Computed values

N12 predicts that V_{Zn} (q = 0) (12-fold site) in triclinic Zn9Cu3Mg (P-1, triclinic) (cell size N_atoms = 26) has a near-Fermi-level density of states (DOS, window half-width ≈ 0.4 eV) of 0.242 states/eV per atom.

DFT-PBEsol gives tetragonal Al4Co5Cr(101) (P4/mmm, tetragonal) (slab thickness = 11.1 Å) a net magnetization of 0.40 Bohr magnetons per atom.

DFT (r2SCAN) gives Sb substituting for As (site 1 of 2) in In2Al3PAs4 (I-4m2) (1 in 12) an a-axis length of 4.121 Å, a cell length c of 29.22 Å, an average bond length at the dopant site (4 nearest neighbors) of 2.687 Å and a relative change in volume per atom of 1.613 %.

hybrid DFT (HSE06) predicts that V_{Br} (q = 0) in cubic MoCs2Br6 (Fm-3m, cubic) (cell size N_atoms = 36) has a net spin magnetisation per cell of 9 μB and a max. atomic spin moment ms of 2.227 μB.

DFT (r2SCAN) gives In3Te2 (C2/m) a near-Fermi-level density of states (DOS, window half-width ≈ 0.4 eV) of 0.316 states/eV per atom.

MS-PBEl predicts that In_{Zn} in hexagonal ZnSc3N2 (P63/mmc, hexagonal) (1 in every 8 substituted) (remark: doubtful: it includes the strain energy of another functional's geometry) has a substitution energy E_sub of -0.86 eV.

DFT (LDA) predicts that Bi_{S} in orthorhombic AgCNS (Pnnm, orthorhombic) (1 in every 8 substituted) (remark: doubtful: it includes the strain energy of another functional's geometry) has a substitution energy E_sub of 2.13 eV.

hybrid DFT (HSE06) predicts that monoclinic SnPbSTe (P21/m, monoclinic) has an a-axis length of 7.560 Å, a lattice parameter b of 4.364 Å, a cell length c of 7.659 Å, a ρ_calc of 6.789 g/cm³, an average nearest-neighbour interatomic distance of 2.904 Å and a conventional-cell β of 109.9 degrees.